Computed values

| Crystal | Symmetry | Case | Functional | Result |
|---|---|---|---|---|
| fcc Cu | - | (001) surface plane, slab thickness = 19.6 Å | r2SCAN+rVV10 | density of states within about 0.2 eV of the Fermi level 0.308 states/eV per atom |
| Al<sub>3</sub>AsSb<sub>2</sub> | Cm | neutral V<sub>Al</sub> (next to 1 As and 3 Sb), supercell of 30 atoms | PBE0 | calculated gap between filled and empty levels 0.809 eV; net spin moment of the cell 1 μB; largest spin moment on one atom 0.225 μB |